First-principles data

Within r²SCAN+rVV10, a freestanding HfO2 membrane with (010) faces and 2 cation layers, derived from the polar oIII polymorph (Pca2_1) (polar axis c, bare) (remark: not checked against measurements) is found to have a spacing between cation layers 1 and 2 (counted from the surface, mean of both faces) of 2.133 Å.
a freestanding ZrO2 membrane with (011) faces and 12 cation layers, derived from the polar oIII polymorph (Pca2_1) (polar axis c, bare, faces named by its polarization as cut) was studied in r²SCAN+rVV10 (remark: not checked against measurements; the film left that phase as it relaxed, and what it became depends on the search), where its spacing between cation layers 1 and 2 (counted from the polarization's positive face) equals 1.138 Å, its spacing between cation layers 2 and 3 (counted from the polarization's positive face) equals 2.495 Å, its spacing between cation layers 3 and 4 (counted from the polarization's positive face) equals 1.308 Å, its spacing between cation layers 4 and 5 (counted from the polarization's positive face) equals 2.348 Å, its spacing between cation layers 5 and 6 (counted from the polarization's positive face) equals 1.369 Å and its spacing between cation layers 6 and 7 (counted from the polarization's positive face) equals 2.310 Å.
Within r²SCAN+rVV10, a vacuum-separated Hf0.5Zr0.5O2 (011) slab containing 8 cation layers and constructed from the monoclinic structure (space group P21/c) (Hf and Zr in alternate planes, at -3% biaxial strain, bare) (remark: not checked against measurements) is found to have a spacing between cation layers 1 and 2 (counted from the face with the higher vacuum level) of 1.496 Å, a spacing between cation layers 2 and 3 (counted from the face with the higher vacuum level) of 2.150 Å, a spacing between cation layers 3 and 4 (counted from the face with the higher vacuum level) of 1.634 Å, a spacing between cation layers 4 and 5 (counted from the face with the higher vacuum level) of 2.143 Å, a spacing between cation layers 5 and 6 (counted from the face with the higher vacuum level) of 1.630 Å and a spacing between cation layers 6 and 7 (counted from the face with the higher vacuum level) of 2.145 Å.